Simulation summary

GGA-PBEsol predicts that tetragonal Ta$_{4}$RhAl in I422, no. 97 has a formation enthalpy of -0.19 eV atom⁻¹.
DFT-LDA predicts that tetragonal CaCoNiSi$_{2}$ in I$\bar{4}$, no. 82 (remark: doubtful: it includes the strain energy of another functional's geometry) has a formation enthalpy of -0.71 eV atom⁻¹.
rev-vdW-DF2 gives orthorhombic AlB$_{3}$N$_{2}$As$_{2}$ in Pmm2, no. 25 a formation enthalpy of 0.16 eV atom⁻¹.
r2SCAN meta-GGA gives orthorhombic ordered ZnS$_{0.5}$Se$_{0.5}$ in Pmmn, no. 59 a formation enthalpy of -0.59 eV atom⁻¹.
r2SCAN meta-GGA gives rhombohedral Sc$_{2}$MnZrO$_{6}$ in R3, no. 146 a formation enthalpy of -3.43 eV atom⁻¹.
HSE06 hybrid DFT gives monoclinic CuAgAsO$_{3}$ in Pc, no. 7 a formation enthalpy of -0.70 eV atom⁻¹.
r2SCAN+rVV10 predicts that orthorhombic Ta$_{3}$Re$_{4}$Si in Pmmm, no. 47 (remark: doubtful: it includes the strain energy of another functional's geometry) has a formation enthalpy of -0.38 eV atom⁻¹.
SCAN+rVV10 predicts that tetragonal ordered Ta$_{0.5}$Nb$_{0.5}$CoSi$_{2}$ in P$\bar{4}$m2, no. 115 (remark: doubtful: it includes the strain energy of another functional's geometry) has a formation enthalpy of -0.22 eV atom⁻¹.
rSCAN gives orthorhombic Ta$_{2}$Ir$_{5}$Mn in Amm2, no. 38 (remark: doubtful: it includes the strain energy of another functional's geometry) a formation enthalpy of -0.65 eV atom⁻¹.
OFR2 predicts that tetragonal ZrPd$_{8}$ in I4/mmm, no. 139 (remark: doubtful: it includes the strain energy of another functional's geometry) has a formation enthalpy of -0.42 eV atom⁻¹.
optB88-vdW gives CsRbNaYCl6 in F-43m a formation enthalpy of -2.44 eV atom⁻¹.
SevenNet-l3i5 (machine-learned potential) predicts that tetragonal SrScSb in I4/mmm, no. 139 has a formation enthalpy of -0.82 eV atom⁻¹.
HSE06 hybrid DFT gives tetragonal Hf$_{2}$MoIn in P4/mmm, no. 123 (remark: doubtful: it includes the strain energy of another functional's geometry) a formation enthalpy of -0.29 eV atom⁻¹.
SCAN+rVV10 gives orthorhombic Ta$_{2}$MoO$_{8}$ in Cmmm, no. 65 (remark: doubtful: it includes the strain energy of another functional's geometry) a formation enthalpy of -2.71 eV atom⁻¹.
DFT-LDA gives orthorhombic Sr$_{2}$ZrPbO$_{6}$ in Pmma, no. 51 (remark: doubtful: it includes the strain energy of another functional's geometry) a formation enthalpy of -2.84 eV atom⁻¹.
r2SCAN meta-GGA gives YPd5Se in P4/mmm a formation enthalpy of -0.63 eV atom⁻¹.
GGA-PBEsol predicts that rhombohedral CaTiH$_{6}$ in R$\bar{3}$, no. 148 has a formation enthalpy of 0.03 eV atom⁻¹.
r2SCAN meta-GGA predicts that cubic Na$_{2}$RbAsF$_{6}$ in Fm$\bar{3}$m, no. 225 has a formation enthalpy of -2.38 eV atom⁻¹.
DFT-LDA gives orthorhombic ordered Sn$_{0.75}$Si$_{0.75}$Ge$_{0.5}$C in Pmm2, no. 25 (remark: doubtful: it includes the strain energy of another functional's geometry) a formation enthalpy of 0.31 eV atom⁻¹.
HSE06 hybrid DFT predicts that cubic AlSn$_{2}$TaO$_{6}$ in Fm$\bar{3}$m, no. 225 (remark: doubtful: it includes the strain energy of another functional's geometry) has a formation enthalpy of -2.15 eV atom⁻¹.
MACE-MPA-0 (machine-learned potential) gives hexagonal Dy$_{3}$Ag$_{3}$Si$_{2}$Ge in P$\bar{6}$2m, no. 189 a formation enthalpy of -0.62 eV atom⁻¹.
DFT-LDA predicts that TaRuAl in Amm2 (remark: doubtful: it includes the strain energy of another functional's geometry) has a formation enthalpy of -0.31 eV atom⁻¹.
r2SCAN meta-GGA predicts that trigonal Ta$_{4}$V$_{6}$GaSi in P$\bar{3}$m1, no. 164 has a formation enthalpy of -0.28 eV atom⁻¹.
SevenNet-0 (machine-learned potential) predicts that tetragonal Co$_{7}$Ir in P4/mmm, no. 123 has a formation enthalpy of 0.05 eV atom⁻¹.